Calculated properties

[PBEsol] gamma′-TaCo₃: density of electronic states g(E) within roughly 0.2 eV on either side of the Fermi level = 0.956 states/eV per atom, average Fermi velocity = 2.622 10⁵ m/s
[HSEsol] Zr₅Zn (P4/mmm, tetragonal), (110) surface, 4.5 Å thick film (remark: doubtful: it includes the strain energy of another functional's geometry): surface energy σ = 1.61 J/m²
[PBEsol] ZrCo2P2 (I4/mmm), (100) surface, 3.7 Å film: total magnetic moment per atom = 0.00 μB per atom
[HSEsol] Hf2Ta3Nb2C7 (I4mm), N substituting for C (site 6 of 7), 14.3% N: density of electronic states g(E) within roughly 0.4 eV on either side of the Fermi level = 0.237 states/eV per atom
[PBEsol] HfCo₂B₂ (I4/mmm, tetragonal), C_B center, site fraction 1/10: density of electronic states g(E) within roughly 0.4 eV on either side of the Fermi level = 0.464 states/eV per atom
[PBEsol+DMFT] B2 cobalt aluminide, B_Al center, 12.5% B doping: largest persistent d-electron local moment in the paramagnet = 0.139 Bohr magnetons, max. d-shell μ_inst = 1.325 Bohr magnetons
[r2SCAN+D3(BJ)] Bi₂Si₃O₉ (P6₃/m, hexagonal), Rh_Bi center, site fraction 1/4: ΔE_sub = 3.84 eV
[PBEsol] BeHg₃S₄ (Amm2, orthorhombic): highest Γ-point phonon frequency of the simulation cell = 486.7 cm-1
[HSE06] Ti4Ta3NbC8 (P-1), B substituting for C (site 4 of 4), 1 in 16: density of electronic states g(E) within roughly 0.4 eV on either side of the Fermi level = 0.238 states/eV per atom
[LDA] TaW₂ (P2₁/m, monoclinic): V/N = 15.9 Å3/atom
[r²SCAN] TaWCo₄ (P-3m1, trigonal), (10-10) surface, 8.1 Å thick film (remark: doubtful: it includes the strain energy of another functional's geometry): surface energy σ = 3.09 J/m²
[PET-MAD-S 1.6 (machine-learned potential)] HfZrNb₂N₄ (P3m1, trigonal), (11-20) surface, 4.6 Å thick film: surface energy σ = 2.71 J/m²